RPBE gives InMo2(01-11) surface (space group P-3m1) a RPBE adsorption energy of N of -0.75 eV.

RPBE predicts that the (131) surface of MnFeB3 (space group Cmcm) has a RPBE adsorption energy of N of -0.20 eV.

RPBE predicts that AlBa2Ge2(010) surface (space group Ibam) has a RPBE adsorption energy of N of 0.28 eV.

RPBE predicts that the (10-12) surface of MnFe2Co3 (space group P-3m1) (slab: large) has a RPBE adsorption energy of N of -0.94 eV, a RPBE adsorption energy of O of -0.60 eV and a ΔE_N* − ΔE_O* (RPBE) of -0.34 eV.

RPBE gives Hf2SiAs3(001) surface (space group P-4m2) a RPBE adsorption energy of N of 0.67 eV.

RPBE gives GaZn3Ca2 (space group Cm) (remark: relaxed again to a volume 8% larger than its try's) a RPBE adsorption energy of N of -0.27 eV.

RPBE predicts that the (010) surface of Ni2Se (space group Cmcm) has a RPBE adsorption energy of N of 1.54 eV.

RPBE gives GaZn2Ca(001) surface (space group Pnma) (remark: relaxed again to a volume 9% larger than its try's) a RPBE adsorption energy of N of -0.11 eV.

RPBE predicts that the (001) surface of Ba4AlSi3 (space group Pmm2) has a RPBE adsorption energy of N of -0.69 eV.

RPBE gives the (001) surface of α-Sr2VO4 (space group I4/mmm) (slab: large) a RPBE adsorption energy of N of 3.02 eV.

RPBE gives GaVMn2(110) surface (space group Fm-3m) a RPBE adsorption energy of N of -1.66 eV.

RPBE gives the (11-20) facet of dinickel germanide (Ni2Ge) (space group P6_3/mmc) (slab: large) a RPBE adsorption energy of N of 1.00 eV, a RPBE adsorption energy of O of 0.62 eV and a ΔE_N* − ΔE_O* (RPBE) of 0.378 eV.

RPBE gives Dy2SeS(01-12) surface (space group R3m) a RPBE adsorption energy of N of -0.86 eV.

RPBE predicts that the (010) surface of Sr2Pd3 (space group Cmce) has a RPBE adsorption energy of N of 1.22 eV.

RPBE gives Hf4BN3(100) surface (space group Pm-3m) a RPBE adsorption energy of N of -0.59 eV.

RPBE gives the (0001) facet of sodium thallide (NaTl) (space group P6_3/mmc) (slab: large) (remark: relaxed again to a volume 13% larger than its try's) a RPBE adsorption energy of N of 2.14 eV.